DFT results

## strontium arsenide Sr₄As₃ [I-43d]
r2SCAN+rVV10 results
As 4s PDOS per atom integrated over occupied states: 1.8
centre of gravity of the occupied As 4s states with respect to the Fermi energy: -9.06 eV
As 4p PDOS per atom integrated over occupied states: 4.8
centre of gravity of the occupied As 4p states with respect to the Fermi energy: -0.91 eV

## yttrium iron aluminum carbide Y₂Fe₂Al₂C [C2/m]
r²SCAN results
C 2p PDOS per atom integrated over occupied states: 3.4
centre of gravity of the occupied C 2p states with respect to the Fermi energy: -3.23 eV

## potassium bismuth neptunium selenide K₃BiNp₂Se₆ [C2/m]
r2SCAN+rVV10 results
Np 5f PDOS per atom integrated over occupied states: 4.2
centre of gravity of the occupied Np 5f states with respect to the top of the valence band: -0.42 eV
Se 4p PDOS per atom integrated over occupied states: 4.8
centre of gravity of the occupied Se 4p states with respect to the top of the valence band: -2.66 eV

## Sr₆Bi₂PI₃ [C2/m]
r2SCAN+rVV10 results
I 5p PDOS per atom integrated over occupied states: 5.7
centre of gravity of the occupied I 5p states with respect to the top of the valence band: -4.05 eV

## thallium mercury scandium chloride TlHgScCl₆ [P-31c]
r2SCAN+rVV10 results
Cl 3p PDOS per atom integrated over occupied states: 5.5
centre of gravity of the occupied Cl 3p states with respect to the top of the valence band: -2.11 eV

## LaPaGe₂O₈ [I-4m2]
r²SCAN results
La 5d PDOS per atom integrated over occupied states: 1.1
centre of gravity of the occupied La 5d states with respect to the top of the valence band: -2.45 eV
La 4f PDOS per atom integrated over occupied states: 0.2
centre of gravity of the occupied La 4f states with respect to the top of the valence band: -1.52 eV
Pa 6d PDOS per atom integrated over occupied states: 1.5
centre of gravity of the occupied Pa 6d states with respect to the top of the valence band: -3.08 eV

## PdPtAgSb [F-43m]
r²SCAN results
Sb 5s PDOS per atom integrated over occupied states: 1.7
centre of gravity of the occupied Sb 5s states with respect to the Fermi energy: -9.91 eV
Sb 5p PDOS per atom integrated over occupied states: 3.3
centre of gravity of the occupied Sb 5p states with respect to the Fermi energy: -4.59 eV

## cesium zinc scandium telluride CsZnScTe₃ [Cmcm]
r2SCAN+rVV10 results
Te 5s PDOS per atom integrated over occupied states: 1.8
centre of gravity of the occupied Te 5s states with respect to the top of the valence band: -10.89 eV
Te 5p PDOS per atom integrated over occupied states: 4.9
centre of gravity of the occupied Te 5p states with respect to the top of the valence band: -2.21 eV

## Nb2FePt [P4/mmm]
r²SCAN results
Nb 4d PDOS per atom integrated over occupied states: 4.3
centre of gravity of the occupied Nb 4d states with respect to the Fermi energy: -2.50 eV
Fe 3d PDOS per atom integrated over occupied states: 6.7
centre of gravity of the occupied Fe 3d states with respect to the Fermi energy: -2.25 eV
Pt 5d PDOS per atom integrated over occupied states: 8.9
centre of gravity of the occupied Pt 5d states with respect to the Fermi energy: -3.94 eV

## TaVB2 [Amm2]
r²SCAN results
Ta 5d PDOS per atom integrated over occupied states: 4.0
centre of gravity of the occupied Ta 5d states with respect to the Fermi energy: -3.50 eV
V 3d PDOS per atom integrated over occupied states: 3.9
centre of gravity of the occupied V 3d states with respect to the Fermi energy: -2.43 eV
B 2p PDOS per atom integrated over occupied states: 2.6
centre of gravity of the occupied B 2p states with respect to the Fermi energy: -4.75 eV

## intermetallic BaAg₅Al₇ [Imm2]
r²SCAN results
Ba 5p PDOS per atom integrated over occupied states: 5.9
centre of gravity of the occupied Ba 5p states with respect to the Fermi energy: -13.37 eV
Ag 4d PDOS per atom integrated over occupied states: 9.7
centre of gravity of the occupied Ag 4d states with respect to the Fermi energy: -5.74 eV
Al 3p PDOS per atom integrated over occupied states: 2.4
centre of gravity of the occupied Al 3p states with respect to the Fermi energy: -3.59 eV

## intermetallic Nb₂VCo₉ [P4/mmm]
r²SCAN results
Nb 4d PDOS per atom integrated over occupied states: 4.4
centre of gravity of the occupied Nb 4d states with respect to the Fermi energy: -3.38 eV
V 3d PDOS per atom integrated over occupied states: 3.9
centre of gravity of the occupied V 3d states with respect to the Fermi energy: -2.80 eV
Co 3d PDOS per atom integrated over occupied states: 7.9
centre of gravity of the occupied Co 3d states with respect to the Fermi energy: -2.17 eV

## PrOBr [P4/nmm]
r²SCAN results
Pr 5d PDOS per atom integrated over occupied states: 1.3
centre of gravity of the occupied Pr 5d states with respect to the top of the valence band: -2.05 eV
O 2p PDOS per atom integrated over occupied states: 4.8
centre of gravity of the occupied O 2p states with respect to the top of the valence band: -1.45 eV
Br 4p PDOS per atom integrated over occupied states: 5.4
centre of gravity of the occupied Br 4p states with respect to the top of the valence band: -1.44 eV

## TaO₂At [Cmcm]
r2SCAN+rVV10 results
Ta 5d PDOS per atom integrated over occupied states: 2.5
centre of gravity of the occupied Ta 5d states with respect to the top of the valence band: -5.70 eV
O 2p PDOS per atom integrated over occupied states: 4.9
centre of gravity of the occupied O 2p states with respect to the top of the valence band: -5.28 eV
At 6p PDOS per atom integrated over occupied states: 5.1
centre of gravity of the occupied At 6p states with respect to the top of the valence band: -2.47 eV

## WMoNiB2 [Imm2]
r²SCAN results
W 5d PDOS per atom integrated over occupied states: 4.9
centre of gravity of the occupied W 5d states with respect to the Fermi energy: -3.84 eV
Mo 4d PDOS per atom integrated over occupied states: 5.2
centre of gravity of the occupied Mo 4d states with respect to the Fermi energy: -3.65 eV
Ni 3d PDOS per atom integrated over occupied states: 8.7
centre of gravity of the occupied Ni 3d states with respect to the Fermi energy: -2.98 eV

## bismuth magnesium manganese oxide BiMg₂MnO₆ [Cmcm]
r2SCAN+U results
Bi 6s PDOS per atom integrated over occupied states: 1.7
centre of gravity of the occupied Bi 6s states with respect to the top of the valence band: -8.89 eV
Bi 6p PDOS per atom integrated over occupied states: 1.4
centre of gravity of the occupied Bi 6p states with respect to the top of the valence band: -3.79 eV
Mn 3d PDOS per atom integrated over occupied states: 4.8
centre of gravity of the occupied Mn 3d states with respect to the top of the valence band: -4.55 eV